Simulation summary

Ag(111) bearing 0.9 terrace Br per nm², etch step *Ag + *Br → AgBr(g) (the Ag is an adatom, and takes Br from the terrace), A = 1.15 nm² per surface cell | r2SCAN+rVV10 (remark: the saddle may be that of another motion) | Ag-Br separation at the saddle point (bond formed in the reaction): 3.57 Å | Ag–Br separation at the saddle point (shortest of 3 bonds broken in the reaction): 2.70 Å | length of the longest of 3 scissile Ag-Br bonds in the transition-state geometry: 3.28 Å | ν_imag of the transition state (lower bound): 39 1/cm